Calculations on Ti₁₆Hf₈O₄₇Te (Cm) with HSE06 hybrid DFT yield a calculated band gap of 2.74 eV.